DFT results

When the reaction NiCp2 → Ni(C5H5)* + C5H5* (NiCp2 = bis(cyclopentadienyl)nickel) at a full inhibitor layer of aniline (bound by aniline → C6H6N* + ½ H2; 4.5 per nm²), less one molecule per cell, on clean TiN(100) (1.78 nm² supercell) is calculated with optB88-vdW//r2SCAN+rVV10 (remark: not checked against measurements; from a constrained structure, not a true saddle), the apparent barrier (transition state vs. separated reactants) is 2.61 eV, the activation barrier from the adsorbed state is 3.46 eV and the ΔE<sub>TS</sub>, inhibited minus uninhibited surface, each at its best site is 4.33 eV.

When the reaction O-[C10H23Si]* + HfCp(NMe2)3 → O-Hf(C5H5)(NMe2)2* + [C10H23Si]NMe2 (HfCp(NMe2)3 = (cyclopentadienyl)tris(dimethylamido)hafnium) at a full inhibitor layer of (dimethylamino)dimethyl(octyl)silane (bound by SiMe2(nOct)(NMe2) + H* → SiC10H23* + C2H7N; 2.8 per nm²) on amorphous SiO<sub>2</sub> surface with an OH density of 4.1 nm⁻² (1.45 nm² supercell) is calculated with HSE06-D3(BJ)//r2SCAN+rVV10 (remark: not checked against measurements; a higher saddle may lie on the way; an unconfirmed saddle; one patch of a glass that a learned potential made; the slab has a lower form), the apparent barrier (transition state vs. separated reactants) is 2.78 eV and the activation barrier from the adsorbed state is 3.86 eV.

When the reaction [C4H9S]* + SiH3(NiPr2) → NiPr2* + [C4H9S]SiH3 (SiH3(NiPr2) = (diisopropylamino)silane) at a full inhibitor layer of butanethiol (bound by BuSH → C4H9S* + ½ H2; 6.1 per nm²) on clean tungsten (110) surface (1.48 nm² supercell) is calculated with r2SCAN+rVV10 (remark: not checked against measurements; from a constrained structure, not a true saddle), the apparent barrier (transition state vs. separated reactants) is 7.27 eV and the activation barrier from the adsorbed state is 7.65 eV.

We ran rev-vdW-DF2//r2SCAN+rVV10 on the reaction Ru(EtCp)2 → C14H17Ru* + H* (by C-H scission, with the H going to the surface's O; Ru(EtCp)2 = bis(ethylcyclopentadienyl)ruthenium) at a full inhibitor layer of butanethiol (bound by BuSH → C4H9S* + ½ H2; 5.7 per nm²), less one molecule per cell, on (2×2)-O/Ru(0001) with 1/4 ML of O at hcp sites (1.76 nm² supercell) (remark: not checked against measurements; from a constrained structure, not a true saddle; the inhibitors move aside, over an unknown barrier; the reference layer relaxed to a lower form) and found that its apparent barrier (transition state vs. separated reactants) is 3.26 eV, its activation barrier from the adsorbed state is 3.82 eV and its ΔE<sub>TS</sub>, inhibited minus uninhibited surface, each at its best site is 3.83 eV.

We ran optB88-vdW//r2SCAN+rVV10 on the reaction Si(NCO)4 → Si(NCO)3* + NCO* at a full inhibitor layer of aniline (bound by aniline → C6H6N* + ½ H2; 5.4 per nm²) on bare Cu(111) (1.48 nm² cell) (remark: not checked against measurements; a surface atom is drawn up, over an unknown barrier; from a constrained structure, not a true saddle; its electronic state is in doubt) and found that its apparent barrier (transition state vs. separated reactants) is 2.60 eV, its activation barrier from the adsorbed state is 3.17 eV and its ΔE<sub>TS</sub>, inhibited minus uninhibited surface, each at its best site is 2.13 eV.

When the reaction O-H* + HfCl4 → O-HfCl3* + HCl at a full inhibitor layer of 1,2-ethanedithiol (bound by ethanedithiol + OH* → C2H5S2* + H2O; 3.3 per nm²), less one molecule per cell, on amorphous HfO2 with 6.7 OH per nm² (1.19 nm² cell) is calculated with r2SCAN+rVV10 (remark: not checked against measurements; an unconfirmed saddle; one patch of a glass that a learned potential made), the apparent barrier (transition state vs. separated reactants) is -0.33 eV, the activation barrier from the adsorbed state is 0.96 eV and the ΔE<sub>TS</sub>, inhibited minus uninhibited surface, each at its best site is 1.31 eV.

When the reaction O-H* + WOCl4 → O-WOCl3* + HCl at a full inhibitor layer of (dimethylamino)trimethylsilane (bound by SiMe3(NMe2) + H* → SiC3H9* + C2H7N; 2.7 per nm²) on amorphous Al<sub>2</sub>O<sub>3</sub> surface with an OH density of 7.2 nm⁻² (1.11 nm² supercell) is calculated with r2SCAN+rVV10 (remark: not checked against measurements; one patch of a glass that a learned potential made; the slab has a lower form), the apparent barrier (transition state vs. separated reactants) is 0.63 eV, the activation barrier from the adsorbed state is 1.33 eV, the ΔE<sub>TS</sub>, inhibited minus uninhibited surface, each at its best site is 2.01 eV, the E(adsorbed products) − E(separated reactants) is 0.36 eV and the reaction energy to the fully separated products, referenced to the separated reactants is 0.37 eV.

We ran optB88-vdW//r2SCAN+rVV10 on the reaction O-H* + MoO2Cl2 → O-MoO2Cl* + HCl at a full inhibitor layer of acetylacetone (enol) (bound by Hacac + OH* → C5H7O2* + H2O; 2.8 per nm²), less one molecule per cell, on wurtzite CoO(0001) with 5.7 bridging OH per nm² (a model of cobalt's native oxide) (1.40 nm² cell) (remark: not checked against measurements; from a constrained structure, not a true saddle; other bonds change too; the true top may be higher; this method nearly closes the oxide's gap) and found that its apparent barrier (transition state vs. separated reactants) is -2.07 eV and its ΔE<sub>TS</sub>, inhibited minus uninhibited surface, each at its best site is -0.64 eV.